DFT results

DFT (r2SCAN) run on ScMn₂Co₄Ga(113) slab [P4/mmm] finished: surface energy γ = 1.91 J/m2
DFT (r2SCAN) run on LiPtRhO₄(101) slab [Imma] finished: surface energy γ = 1.55 J/m2
DFT (r2SCAN) run on HgAs₂(0001) slab [P-3m1] finished: surface energy γ = 0.07 J/m2
r²SCAN+rVV10 run on MgRh₂Se₄(111) slab [Fd-3m] finished: surface energy γ = 1.09 J/m2